Simulation summary

Task: estimate the r2SCAN meta-GGA result for an O vacancy with one H 2.6 Å away (charge 0; as H on metal; the missing O was bonded to 4 In; the metals nearest to the vacant site are In at 2.1 Å, In at 2.2 Å, In at 2.6 Å, In at 2.7 Å and Ga at 3.6 Å) in InGaZnO$_4$ in a low-density amorphous state at 5.53 g/cm³ (remark: not checked against measurements; a learned potential made the glass; this form is never the stable one in HSE06).
Answer: rms EPR linewidth ΔB$_{rms}$ (whole pattern, In, Ga and H hyperfine structure) 287.7 mT, standard deviation of the full EPR spectrum due to In, Ga and H hyperfine splittings excluding the largest-contributing nucleus 65.8 mT and spin delocalization (participation ratio, fraction of the ~170-atom cell) 0.044